compound	space group	lab value	method	result
Pd4Au3In	I4/mmm	-	r²SCAN	mean interband ε2 from 800 to 2500 nm 48
monoclinic Tb2CoGe2	C2/m, monoclinic	-	r²SCAN	field gradient Vzz (Co) 2.18 ×10²¹ V/m²; field gradient's asymmetry (Co) 0.73; quadrupole coupling size (Co) 22.1 MHz; highest NQR line (Co) 4.47 MHz
tetragonal K5LiO2S	P4/mmm, tetragonal	-	HSE	calculated least direct gap 2.54 eV; calculated band gap with spin-orbit coupling 2.51 eV
Co3O5F	P2/m	-	r²SCAN+U	states at the Fermi level 0.26 per eV per atom
monoclinic Na3CeNp2N6	C2/m, monoclinic	-	r²SCAN	plasma frequency 1.30 eV; rms Fermi velocity 3.36 ×10⁵ m/s; resistivity times mean free path 97.7 ×10⁻¹⁶ Ω m²; lowest plasma frequency 0.02 eV; highest plasma frequency 2.25 eV; resistivity times mean free path along best axis 32.6 ×10⁻¹⁶ Ω m²
tetragonal BaZnGa6	P4/mmm, tetragonal	-	r²SCAN	electrons per atom (filled shells, Ba 5p) 5.9; band centre from the Fermi level (filled shells, Ba 5p) -13.66 eV; electrons per atom (filled shells, Zn 3d) 9.9; band centre from the Fermi level (filled shells, Zn 3d) -7.86 eV; electrons per atom (filled shells, Ga 4s) 1.2; band centre from the Fermi level (filled shells, Ga 4s) -6.41 eV
CdI2-type cobaltous bromide	-	Curie-Weiss temperature -6 K	r²SCAN+U+rVV10	Curie Weiss temperature 4.6 K
triclinic C10H16Li4N2O10	P-1, triclinic	-	r²SCAN+rVV10	energy of formation -0.86 eV/atom
triclinic Y7Ta3O18	P-1, triclinic	-	r²SCAN	cohesive energy with spin-orbit coupling 7.30 eV/atom
tetragonal NaAmNb4O12	I4/mmm, tetragonal	-	r²SCAN	effective density of valence states at 300 K 4e+20 per cm³; distance to the next valence band of its spin 0.00 eV; distance to the valence top of the other spin 1.11 eV
triclinic C12H8F3N3O	P-1, triclinic	-	r²SCAN with spin–orbit coupling	valence spin splitting 0.00 meV; valence spin splitting coefficient α 0.00 eV Å; conduction spin splitting 0.00 meV; conduction spin splitting coefficient α 0.00 eV Å
orthorhombic WRhB	Cmcm, orthorhombic	-	r²SCAN	states at Fermi level with spin-orbit coupling 0.59 per eV per atom; cohesive energy with spin-orbit coupling 6.60 eV/atom